We ran r2SCAN+rVV10 on a surface O atom (bonded to 3 Ti; accepting an H bond from N; 0.1 Å below the adsorbate-free surface's top heavy atom; one of 3 alike) beside reacted Mo(NMe2)4 (turned into C8H27MoN4 (with H3 from the slab, on O)) on O/TiN(111) (1 ML in bulk-continuation N sites, 1/3 of the O present as OH) (adsorbate coverage of 1.08 per nm²) (remark: an idealized termination; other products may be lower) and found that its smallest bond length d(O–Ti) is 1.96 angstrom, its maximum bond distance r_max(O–Ti) is 2.00 angstrom and its length of the hydrogen bond accepted from nitrogen, measured between H and the acceptor is 1.78 angstrom.